According to r²SCAN+rVV10, monoclinic barium calcium selenide (BaCa4Se5) (C2/m) (calculated at 300 K) has a lattice thermal conductivity (a) of 4.0 W/(m K), a lattice thermal conductivity (b) of 5.4 W/(m K) and a lattice thermal conductivity (c) of 3.9 W/(m K).
At the r²SCAN+rVV10 level, orthorhombic silver aluminum telluride (AgAlTe2) (Pmn21) (calculated at 300 K) shows a cubic forces at classical thermal displacements percent of harmonic of 22, a four phonon percent of heat carrying phonons scattering of 32 and a tunnelling percent of conductivity of 7.
According to r²SCAN+U+rVV10, monoclinic CoTeO4 (P2/m) (calculated at 600 K) has a cubic forces at classical thermal displacements percent of harmonic of 19, a four phonon percent of heat carrying phonons scattering of 12 and a tunnelling percent of conductivity of 6.
At the DFT-r2SCAN level, orthorhombic magnesium chromium nitride (Mg3CrN4) (Pmn21) (calculated at 300 K) shows a lattice thermal conductivity of 27 W/(m K), an isotopically pure lattice thermal conductivity of 28 W/(m K), a lattice thermal conductivity in 100 nm grains of 14 W/(m K), a lattice thermal diffusivity of 11 mm²/s, an isochoric heat capacity of 2.39 MJ/(m³ K) and a heat capacity weighted anharmonic linewidth percent of frequency of 0.79.
According to r²SCAN+rVV10, monoclinic Sr6TeSe2S3 (C2/m) has a highest phonon frequency of 265 cm-1, a highest longitudinal phonon frequency at gamma of 264 cm-1, a mean phonon frequency of 136 cm-1, a Debye temperature of the mean phonon frequency of 260 K, a widest phonon gap of 0 cm-1 and a zero point energy of 25.2 meV/atom.
According to DFT-r2SCAN, ZrP2Se6 (R3) has a refractive indices for light polarised (across c) of 2.908 and a refractive indices for light polarised (along c) of 2.341.
At the r²SCAN+SOC level, valence-band holes in trigonal AuAsTeO6 (P-31c) (remark: The undoped crystal's own electrons and holes change the coefficient by 10 μV/K or more up to 10²¹ per cm³ at 300 K, up to 10²¹ at 600 K and up to 10²¹ at 900 K, and the second set's often at heavier doping and lower temperature too. Those values, of which some even have their sign reversed, hang on the overlap, and on giving electrons and holes the same relaxation time. r2SCAN can close a real gap) shows a Seebeck coefficient at 900 K (doping 1e+18 per cm³) of -5 μV/K, a Seebeck coefficient at 900 K (doping 1e+19 per cm³) of -5 μV/K, a Seebeck coefficient at 900 K (doping 1e+20 per cm³) of 0 μV/K and a Seebeck coefficient at 900 K (doping 1e+21 per cm³) of 35 μV/K.
According to DFT-r2SCAN, Ba5Sc6O14 (Cmc21) has an electron Frohlich coupling of 2.88, an electron polaron binding of 134 meV, an electron polaron mass of 0.95 m_e and a mean longitudinal polar phonon of 45 meV.
According to r²SCAN+U, monoclinic silver chromium fluoride (AgCrF5) (C2/m) has a nearest neighbours (Cr–F) of 1.89 Å and a nearest neighbours (Ag–F) of 2.08 Å.
At the DFT-r2SCAN level, orthorhombic bismuth aluminum oxide (BiAlO3) (Pmc21) shows a static dielectric constant of 44.9. As measured, BiAlO3 (rhombohedral, R3c) has a static permittivity of 94.2 (ceramic, 298 K).
At the DFT-r2SCAN level, tetragonal Ta-Pd compound TaPd (P4/nmm) shows a highest phonon frequency of 211 cm-1, a mean phonon frequency of 138 cm-1, a Debye temperature of the mean phonon frequency of 265 K, a widest phonon gap of 0 cm-1, a zero point energy of 25.6 meV/atom and an isochoric specific heat at 298 K of 0.167 J/(g K).
At the r²SCAN+U level, rhombohedral BaMn(BO3)2 (R-3) shows a rms displacement at 298 K (Ba, c) of 0.083 Å, a rms displacement at 298 K (Ba, perpendicular to c) of 0.092 Å, a rms displacement at 298 K (Mn, c) of 0.078 Å, a rms displacement at 298 K (Mn, perpendicular to c) of 0.055 Å, a rms displacement at 298 K (B, c) of 0.083 Å and a rms displacement at 298 K (B, perpendicular to c) of 0.067 Å.